First-principles data

When Ta4W2Mo3 (space group I4/mmm) (slab: large) is calculated with RPBE, the adsorption energy of CO by RPBE is -1.783 eV.
We ran RPBE on hexagonal YMgPd (space group P6̄2m) (remark: −1.17 eV on another face) and found that its adsorption energy of CO by RPBE is -1.94 eV.
We ran RPBE on CsZnBi (space group P-6m2) (remark: relaxed again to a volume 14% larger than its try's) and found that its adsorption energy of CO by RPBE is -0.10 eV, its adsorption energy of COOH by RPBE is -0.19 eV and its adsorption energy of CO less that of COOH by RPBE is 0.09 eV.
When a tetragonal NbPd₆Ag(001) slab (space group P4/mmm) is calculated with RPBE, the adsorption energy of CO by RPBE is -1.23 eV.
We ran RPBE on a tetragonal LaCuIn₅(112) slab (space group P4/mmm) and found that its adsorption energy of CO by RPBE is -0.53 eV.
When the (110) surface of BaPdGe2 (space group Cmcm) is calculated with RPBE, the adsorption energy of CO by RPBE is -0.55 eV.
When a tetragonal NbCuSi₂(112) slab (space group P4/nmm) is calculated with RPBE, the adsorption energy of CO by RPBE is -1.29 eV.
We ran RPBE on a monoclinic Sn₅Se₄(100) slab (space group P2₁/c) (remark: relaxed again to a volume 15% larger than its try's) and found that its adsorption energy of CO by RPBE is -0.03 eV.
We ran RPBE on HfPdGe (space group P21/m) and found that its adsorption energy of CO by RPBE is -1.633 eV.
We ran RPBE on a tetragonal BaNb₇O₉(001) slab (space group P4/mmm) and found that its adsorption energy of CO by RPBE is -0.735 eV.
When a rhombohedral Ca₂Pd₅Au₁₂(101̄1) slab (space group R3̄m) is calculated with RPBE, the adsorption energy of CO by RPBE is -1.22 eV.
We ran RPBE on the (0001) surface of CuSnAsTe (space group R3m) (remark: relaxed again to a volume 9% larger than its try's) and found that its adsorption energy of CO by RPBE is -0.50 eV, its adsorption energy of COOH by RPBE is 0.33 eV and its adsorption energy of CO less that of COOH by RPBE is -0.83 eV.
When an orthorhombic Hf₃AlN(130) slab (space group Cmcm) is calculated with RPBE, the adsorption energy of CO by RPBE is -2.367 eV.
When a tetragonal ScCo₂Si₂(100) slab (space group I4/mmm) is calculated with RPBE, the adsorption energy of CO by RPBE is -2.08 eV.
We ran RPBE on a tetragonal TmNi₂P₂(103) slab (space group I4/mmm) and found that its adsorption energy of CO by RPBE is -1.01 eV.
We ran RPBE on an orthorhombic PdAu₂Se(001) slab (space group Cmcm) and found that its adsorption energy of CO by RPBE is -0.71 eV, its adsorption energy of COOH by RPBE is -0.26 eV and its adsorption energy of CO less that of COOH by RPBE is -0.44 eV.